Calculated properties

Within SevenNet-0 (machine-learned potential), Bi1 F2 Sr2 (I4/mmm) is found to have an atomic volume of 24 Å3/atom.